When USc2Tl2S6 in C2/m, no. 12 is calculated with r2SCAN+rVV10, the shortest Sc–S bond length is 2.59 Å, the shortest U–S bond length is 2.69 Å and the shortest Tl–S bond length is 3.16 Å.
When Fr3(SO4)2 in C2/m is calculated with DFT-HSE06, the calculated energy band gap is 0.57 eV.
We ran DFT-r2SCAN on ZnAuSr in C2/m, no. 12 and found that its worst-axis ρ0λ is 26.7 ×10⁻¹⁶ Ω m².
We ran DFT-r2SCAN on NiB in Pnma, no. 62 and found that its C_abs/V of a small sphere in water (400–700 nm) is 18 μm²/μm³ and its C_abs/V of a small sphere in water (700–1350 nm) is 6.9 μm²/μm³.